First-principles data

## isolated slab of 6 cation layers cleaved from bulk rutile TiO2 (P42/mnm) along the (101) plane, both in-plane lattice parameters strained by +2%, bare faces
PBEsol on r2SCAN+rVV10 geometries results
remark: not checked against measurements
surface energy (mean of both faces, relative to the equally strained crystal): 1.08 J/m²
magnitude of the difference between its faces' vacuum levels: 0.01 eV